Calculated properties

Na2BF5 (I41/amd, no. 141) by r2SCAN => me* 0.64 m₀
SrCaBiBr (R3m, no. 160) by r2SCAN => me* 0.22 m₀
ZnC4H4S4 (C2) by r2SCAN+D3(BJ)-ATM (remark: doubtful) => me* 2.06 m₀
GaAl4PN4 (P1, no. 1) by r2SCAN+D3(BJ) => me* 0.38 m₀
SrScAgTe3 (Cmcm) by PBEsol (remark: doubtful: the gap is so narrow that the bands may be inverted) => me* 0.62 m₀
Sc2InGaO6 (P-3m1, no. 164) by PBEsol => me* 0.29 m₀
NaCdPTe4 (I-4, no. 82) by r2SCAN => me* 1.49 m₀
In2Ga3BP6 (Pmm2, no. 25) by BEEF-vdW => me* 0.37 m₀
CaZrTi2O7 (C2) by r2SCAN (remark: doubtful) => me* 2.70 m₀
Ba4P2ClBr (P2/m, no. 10) by LDA (remark: doubtful) => me* 0.47 m₀
Mg4Te7O (R3, no. 146) by PBEsol => me* 0.48 m₀
RbLi2SeCl (I4mm) by LAK => me* 0.45 m₀
MgPbHg2S4 (I-42m, no. 121) by LDA => me* 0.38 m₀
Mg2Zn3Se5 (I-4m2) by WC => me* 0.13 m₀
Ag4Ti2SeSTe4 (Cm, no. 8) by HISS+SOC => me* 0.85 m₀
Cs2CaMgF6 (Fm-3m, no. 225) by PBEsol => me* 0.43 m₀
BaIn2PbO6 (R-3, no. 148) by PBEsol => me* 0.35 m₀
MgHg2Zn5Se8 (P3m1) by TASK => me* 0.16 m₀
Ag2SrO2 (C2/c) by r2SCAN (remark: doubtful) => me* 0.87 m₀
BaSiCl4F2 (I4/mmm, no. 139) by r2SCAN (remark: doubtful) => me* 0.62 m₀
CaZn3S2Se2 (R3m, no. 160) by LDA => me* 0.15 m₀
Ag2ZnSiS2Se2 (Fmm2) by LDA => me* 0.11 m₀
Sr2Sc2O5 (P4/mmm) by r2SCAN => me* 0.76 m₀
Rb2InBiBrCl5 (P1, no. 1) by r2SCAN => me* 0.53 m₀